Formula	System	Functional	Remark	Result
180° domain wall on the (10-10) plane in wurtzite InN	the zigzag inversion boundary IDB*, at -4% biaxial strain across the polar axis	r²SCAN+rVV10	one structure has almost no gap	average bond length of In in the domain interior 2.125 Å; In mean bond length (domain wall) 2.115 Å; average bond distance around In in the transition state of domain-wall migration 2.099 Å
α-cristobalite SiO2(101) with 4.9 Q³ silanols/nm²	C atom (in C7H12HfNS; bonded to H, 2 C and Hf; one of 5 alike) of the adsorbed product of the step O-Hf(C5H5)(NMe2)2* + H2S → O-Hf(C5H5)(NMe2)(SH)* + HNMe2 (earlier: HfCp(NMe2)3 binds at O-H and loses NMe2 as HNMe2), coverage 0.61 per nm²	PBEsol ΔSCF on r²SCAN+rVV10 geometries	its lab check passed, but had no case like this; the product may have lower forms	E_B(C 1s) (adsorbate-free surface E_vac = 0, calibrated to one experimental line) 290.39 eV